First-principles data

Q: What does PBEsol give for In3Ga2P4As (space group I-4m2) (at 6 gigapascals)?
A: The volume is 22 Å³ per atom.